Calculated properties

* Ti5C2S in C2/m: r2SCAN meta-GGA mass density 4.71 g/cm³, decomposition energy (negative if stable) 13 meV per atom, cohesive energy (E_coh) 6.21 eV per atom, DOS at the Fermi level 0.53 per eV per atom
* Sr4Sn5W2O12 in R-3, no spin: r2SCAN meta-GGA formation enthalpy -2.2 eV per atom
* TiNbVIn in P4/mmm: r2SCAN meta-GGA mass density 7.24 g/cm³, decomposition energy (negative if stable) 43 meV per atom, cohesive energy (E_coh) 4.68 eV per atom, DOS at the Fermi level 0.78 per eV per atom
* Ba2Sb(101) surface in I4/mmm: r2SCAN+rVV10 WF 2.1 eV
* Tc(NH3)2O(OH)2 in C2: r2SCAN+rVV10 formation enthalpy -0.8 eV per atom
* CrVF8 in C2/m: r2SCAN+U+rVV10 largest local moment 2.37 μ_B, magnetic polarization J 0.00 T, energy advantage of parallel spin alignment over the best alternative arrangement -11 meV per magnetic atom
* CaZnHf2N4 in P3m1: r2SCAN meta-GGA average volume per atom 13 Å3/atom
* Be3Zn3P4 in Pmm2: GGA-PBEsol shear elastic modulus 45 GPa, Young's modulus E 115 GPa